First-principles data

Within HSE06 ΔSCF on r2SCAN+rVV10 geometries, a surface Ti atom (bonded to 5 O, and to N of the adsorbate; 1.5 Å below the adsorbate-free surface's top heavy atom; one of 2 alike) beside intact adsorbed Hf(NMe2)4 on hydroxylated (001) surface of anatase TiO2 with 4.7 terminal OH groups per nm² (at a coverage of 0.78/nm²) (remark: its lab check passed, but had no case like this; the real surface's full reconstruction is left out; its calibration, in a metal, may not carry over; at best metastable, as a reacted form is lower; less sure, as electrons probably drifted into a level that the hole pulls down; less sure for a transition metal in a compound) is found to have a Ti 2p3/2 BE (vs. E_vac of the adsorbate-free surface, one-point calibration to experiment) of 463.43 eV.
Within PBEsol ΔSCF on r2SCAN+rVV10 geometries, a surface Ti atom (bonded to 5 N, and to C of the adsorbate; 0.2 Å above the adsorbate-free surface's top heavy atom) beside the adsorbed product of the step InMe3 → InMe2* + Me* on pristine TiN(100) (at a coverage of 0.86/nm²) (remark: its lab check passed, but had no case like this; its calibration, in a metal, may not carry over; the product may have lower forms) is found to have a Ti 2p3/2 core-level binding energy (CLBE, Fermi-level reference, aligned to one measured peak) of 455.03 eV.